Computed values

Q: What does PBE0-D3(BJ)//ωB97X-D3(BJ) give for gaseous TiCl3(OEt) (name: trichloro(ethoxo)titanium) (remark: not checked against measurements; the ion is at best metastable)?
A: The adiabatic ionisation energy is 10.17 eV.

Task: estimate the rev-vdW-DF2 result for NH overlayer on Ni(111) (lateral cell area: 0.85 nm²) (remark: not checked against measurements; a forced packing, past saturation).
Answer: average formation energy per adsorbate at a coverage of 16.5 nm⁻², relative to gas-phase NH₃ and H₂ 1.07 eV

Task: estimate the DFT-PBEsol result for the perovskite modification of LaAlO₃ (epitaxial (001) film, -2% in-plane biaxial strain, I4/mcm symmetry) (remark: not checked against measurements).
Answer: lowest Γ-point optical phonon frequency (20-atom cell, no LO-TO splitting) 74 cm⁻¹ and ω_max(Γ) (optical modes, 20-atom cell, no LO-TO splitting) 779 cm⁻¹

Q: What does rev-vdW-DF2 give for MoSi2-type Ti₂Zn?
A: The mean atomic volume is 16.0 A^3/atom.

Task: estimate the RPBE//r2SCAN+rVV10 result for the reaction Hf(CH3)3* + F* → Hf vacancy + HfF(CH3)3(g) at a top Hf atom (originally bonded to 5 F and 1 O) on non-crystalline HfO₂ with 6.7 F atoms per square nanometre (A = 1.19 nm² per surface cell) (remark: not checked against measurements; one patch of a glass that a learned potential made; the surface is metastable, as it has a lower form).
Answer: E_des(etch product) 0.49 eV

Q: What does DFT-r2SCAN give for Ru (P6₃/mmc) (relaxed [21̄1̄0] tensile loading at a fixed hydrostatic pressure of 4 GPa, with the pressurized crystal as the stress and strain reference)?
A: The lowest vibrational frequency of a small supercell strained 10% in tension (rigid translations removed, imaginary shown as negative) is 1.64 THz.

Q: What does DFT-PBEsol give for a perovskite cell of 8 BaTiO₃ units with 3 of its barium atoms replaced by calcium (1 SQS, SG Pmm2, stress = 0, pseudocubic a ≤ b ≤ c) (remark: not checked against measurements; the perovskite cell's tilts and polarity may come from its cation order; the cell is polar, so this may be a frozen ferroelectric's response; includes local shifts around the defects)?
A: The P_ion (formal charges) is 35.8 μC cm⁻².

Task: estimate the DD-PBE0 on HSE06 geometries result for W on Si's site in 4H-SiC (P63mc) (4H polytype, charge +1, spin 1/2, on the quasi-cubic site of Si, about Cs symmetry).
Answer: net spin magnetization summed over all C sites 0.15 electrons, net spin magnetization summed over all Si sites 0.17 electrons and net spin magnetization summed over all W sites 0.68 electrons

Task: estimate the r2SCAN+rVV10 result for the reaction SiH2Cl2(g) → SiH2Cl* + Cl* (dissociative adsorption; the two halves go to the two atoms of one dimer) at whichever two nearby dimer atoms give the lowest path (bare Si and bare Si) on clean silicon (001) 2×1 surface under an equibiaxial in-plane strain of −3.0% (lateral cell area of 2.22 nm²).
Answer: ZPE contribution to the surface reaction barrier E_a, referenced to the adsorbed reactant -0.01 eV, zero-point energy correction to the transition-state energy relative to the separated reactants 0.00 eV, change in the pre-reaction adsorption energy on including ZPE 0.02 eV and change in zero-point energy from the separated reactants to the product 0.02 eV

Task: estimate the PBEsol on rescaled r2SCAN geometries result for a freestanding nanowire (growth direction [100], diameter 0.85 nm) of CoSi₂ (Fm3̄m) (24 atoms per unit cell, composition Co₈Si₁₆) (remark: not checked against measurements).
Answer: formation energy per atom relative to the parent bulk crystal at 0 K 0.850 eV per atom and excess energy per unit nominal surface area at 0 K 2.31 J/m^2

Task: estimate the LAK + Landauer transport result for silver at the (001) twist boundary (Σ5) of fcc copper (sitting substitutionally on Cu positions, solute excess counted as 1.56 solute atoms per nm²) (remark: the same calculation in r2SCAN missed its lab check on pure metals' clean boundaries; may not be converged).
Answer: solute contribution to the specific grain boundary resistance 0.002 fΩ m², specific resistance (resistance × area) 0.159 fΩ m², R̄ 14.9 % and Landauer conductance per unit area 0.9393 ×10¹⁵ S/m²

Q: What does TASK on r2SCAN geometries give for SnO2 (P42/mnm) with Ce on 6.25% of the Sn sites (1.7×10²¹ cm⁻³) (periodic array of neutral dopants, at the undoped r2SCAN lattice, no spin-orbit coupling) (remark: not checked against measurements)?
A: The cell volume times rms matrix element of the dopant potential between conduction states separated by 0.82 Å⁻¹ and lying 1.90 eV from the band edge is 32 eV Å³.

Task: estimate the scalar-relativistic r2SCAN result for the S + Pd system (two neutral atoms in free space) (Φ = V/V_C, with V_C the bare-nucleus Coulomb repulsion, lowest electronic state found) (remark: not checked against measurements).
Answer: screening function φ(0.25 Å) 0.187, screening function φ(0.3 Å) 0.149, screening function φ(0.35 Å) 0.120, screening function φ(0.4 Å) 0.0962, screening function φ(0.45 Å) 0.0774 and screening function φ(0.5 Å) 0.0632

Q: What does PBE0-D3(BJ)//ωB97X-D3(BJ) give for the gas-phase insertion NbBr5 + SiF2 → Nb(SiBrF2)Br4 (remark: the same calculation in ωB97M-V missed its lab check on transition metals' reaction enthalpies)?
A: The enthalpy of reaction at 298 K is -146.2 kJ mol⁻¹.

Q: What does HSE06-D3//r2SCAN+rVV10 give for AlEt3 adsorbed on amorphous SiO2 with 4.1 Si-CH3 per nm² (undissociated, 0.69 molecules/nm²) (remark: not checked against measurements; one small patch, and a learned potential made the glass; counts from the monomer, though the vapour can be largely dimers; at best metastable, as a reacted form is lower in r2SCAN+rVV10)?
A: The E_slab+ads − E_slab − E_ads,free is -1.06 eV.

Task: estimate the DFT-HSE06 result for a substitutional Pt impurity at the Hf site in HfZrO₄ (Pc) (ordered alloy, lowest-energy configuration for each charge state) (remark: the supercell may bias an open shell's anisotropy; not checked against measurements).
Answer: change in defect formation energy at -1.5% volumetric strain under hydrostatic deformation, charge state +1, Fermi level at the VBM 53 meV, change in defect formation energy at +1.5% volumetric strain under hydrostatic deformation, charge state +1, Fermi level at the VBM -69 meV, strain-induced shift in formation energy under -2% in-plane biaxial strain on (001), q = +1, E_F = E_VBM 56 meV, strain-induced shift in formation energy under +2% in-plane biaxial strain on (001), q = +1, E_F = E_VBM -173 meV, change in defect formation energy at -1% strain under uniaxial stress along [100], charge state +1, Fermi level at the VBM 85 meV and change in defect formation energy at +1% strain under uniaxial stress along [100], charge state +1, Fermi level at the VBM -97 meV